First-principles data

- Mg4PbSiO8 (space group P3m1): TASK CBM effective mass 0.68 m0